Simulation summary

| formula | space group | method | result |
|---|---|---|---|
| Li2MgNbO2F3 | Imm2 | DFT-r2SCAN | volume 9.8 Å³/atom |
| orthorhombic MgAs<sub>2</sub>Te<sub>2</sub>Se<sub>2</sub> | Pnma, orthorhombic | AMSET without the carriers' screening of phonons (r²SCAN's bands fitted to HSE06's, with spin-orbit coupling) | share of polar phonons in the pure crystal's scattering of electrons at 300 K 91 %; ratio of the best axis's peak power factor with electrons at 300 K by AMSET to the worst axis's at that doping 33.9; peak power factor with electrons at 300 K by AMSET along the best axis 24.0 μW/(cm K²); conductivity with 10¹⁹ electrons per cm³ at 300 K by AMSET 173 S/cm; mobility with 10¹⁹ electrons per cm³ at 300 K by AMSET 108 cm²/(V s) |
| tetragonal Bi<sub>2</sub>O<sub>7</sub>Se<sub>2</sub> | P4<sub>2</sub>/ncm, tetragonal | r²SCAN+rVV10 | energy of formation -1.14 eV/atom |
| rhombohedral TaIn<sub>2</sub>Se<sub>2</sub> | R3m, rhombohedral | DFT-r2SCAN | volume 24.4 Å³/atom |